At the HSE06 hybrid DFT level, substitutional Mn on the B site in zincblende BN (charge 0, spin 2, about D2d symmetry, nucleus: B with 4 N at 1.50 to 1.58 Å, 2.63 Å from the atom with the most spin, mean of 4 alike) (remark: the ground state is unsure; in a test radical the isotropic part was over 25% off the all-electron value) shows a smallest-magnitude ¹¹B A-tensor principal component of 1.00 MHz, an intermediate-magnitude principal value of the ¹¹B hyperfine tensor of 1.29 MHz, a largest-magnitude principal value of A(¹¹B) of 4.92 MHz and a core contribution to A_iso(¹¹B) of -0.05 MHz. According to HSE06 on r2SCAN geometries, an O atom (bonded to 4 In; 2.75 Å from the defect) at an O vacancy (charge +2; the missing O was bonded to 4 In; nearest metals In at 2.3 Å, In at 2.4 Å, In at 2.5 Å, In at 2.6 Å and Ga at 3.5 Å) in amorphous In-Ga-Zn-O (In:Ga:Zn = 3:1:2) (remark: such values missed their lab check; a learned potential made the glass) has a ¹⁷O quadrupolar coupling constant C_Q of -2.02 MHz. According to PBEsol on r2SCAN geometries, solute Mo atoms in IrSi (Pnma) (chemical-potential range limited by precipitation of the pure elements or by vacancies forming spontaneously, without other compounds as competing phases) (remark: not checked against measurements) has an equilibrium activation energy for diffusion by the interstitial mechanism, relative to its most stable site (Ir-rich limit) of 3.39 eV and an equilibrium activation energy for diffusion by the interstitial mechanism, relative to its most stable site (Si-rich limit) of 4.79 eV. According to rev-vdW-DF2, Al(CH3CH(CH2)CH3)Cl adsorbed on Al-terminated NiAl(100) has an adsorption-induced work function shift Δφ for a surface area of 1.0 nm² per adsorbate of -0.04 eV and a highest adsorbate normal-mode frequency (harmonic approximation) of 2998 cm⁻¹. According to DFT (PBEsol), Au/InAs(110) (single adatom, bare surface) (remark: the same calculation in r2SCAN+rVV10 missed its lab check on barriers; the search for paths was incomplete; the adatom is metastable, as it's lower once it enters or rearranges the surface; the saddle lies beneath the surface) has a hopping barrier in the direction with the second-lowest diffusion barrier of 0.663 eV. According to BEEF-vdW on rev-vdW-DF2 geometries, an ordered monolayer of the thiol C8H18S (R-SH → RS* + H*, R = octyl, H* on a surface anion) on clean rutile GeO2(110) slab (2-molecule cell, 3.74 molecules/nm²) (remark: not checked against measurements; sensitive to the slab's thickness) has a ΔE_rxn per molecule (vs uncoated surface + gas, negative if favourable) of -1.20 eV. At the transition-state theory on RPBE with r2SCAN+rVV10's prefactor level, a single rhenium atom on the (110) face of tantalum (remark: the same calculation in r2SCAN+rVV10 missed its lab check on barriers) shows a site-to-site jump frequency per path along the easiest direction at 25 °C of 0.0061 s⁻¹, a site-to-site jump frequency per path along the easiest direction at 100 °C of 5.0 s⁻¹, a site-to-site jump frequency per path along the easiest direction at 250 °C of 11000 s⁻¹ and a site-to-site jump frequency per path along the easiest direction at 400 °C of 740000 s⁻¹. At the B3LYP-D4/C-PCM level, the first transition state in the aqueous oxidation of the Si-C bond of Si(OH)F2-CH2SiH3 (a cluster model of SiC or SiCO) by H2O2 (3 further explicit waters, etchant at 1 mol/L, multistep oxidation; at this point: Si-O forms and H transfer) shows a length of the Si–C bond to the leaving group of 1.863 Å, a magnitude of the imaginary vibrational frequency of 322 cm⁻¹, a Si-O distance (forming bond) of 1.899 Å and an angle θ between the incipient bond and the bond to the leaving group (LG) of 88 °.